Simulation summary

Formula; Space group; System; Theory; Result
tetragonal PbTiO₃; P4mm; -; DFT-PBEsol; wavenumber of the lowest-lying optical phonon at the Brillouin zone centre (negative if imaginary) 87.14 cm^-1
Mo₂IrCo; P3m1; (0001) plane strained biaxially by +1%; DFT-PBEsol; "unit-cell parameter a 2.737 Å; c-axis length 8.663 Å; mass per unit volume 13.09 g/cm^3; mean NN distance 2.587 Å; d_min(Ir–first shell) 2.607 Å; longest center-to-vertex distance in the Ir coordination polyhedron 2.737 Å"
Al2NP; R3m; -; DFT-PBEsol; B_0 99 GPa
BAlAsSb; P3m1; -; DFT-PBEsol; wavenumber of the lowest-lying optical phonon at the Brillouin zone centre (negative if imaginary) 50.90 cm^-1
Hg₂Zn₃S₃Se₂; R3m; -; PET-MAD-S 1.6 (machine-learned potential); wavenumber of the lowest-lying optical phonon at the Brillouin zone centre (negative if imaginary) 21.31 cm^-1
TiNiGe₂Si₂; C2; -; DFT-r2SCAN; mean density of states in a window of roughly ±0.2 eV centred on E_F 0.478 states/eV per atom
Al₂B₃N₅; R3m; -; HSEsol; computed min. direct gap 5.102 eV
Janus SnSSe; P3m1; uniaxial strain ε = +2.4% along [112̄0]; PBE+D3; "hole effective mass (harmonic mean over directions) 0.861 m_0; strain energy 3.977 meV/atom; uniaxial tensile stress (negative in compression) 2.100 GPa"